DFT results

Crystal & System & Method & Remark & TS energy relative to separated reactants [eV] \\
\hline
non-crystalline Al2O3 with 7.2 surface OH groups per square nanometer & reaction butanal → butanal* (bound by its C and its O, with one of the surface's OH pulled off it and onto the C in the product's settled form), 1.11 nm² cell & r²SCAN+rVV10 & this method missed its lab check on barriers; one patch of a glass that a learned potential made; the slab has a lower form & 0.22 \\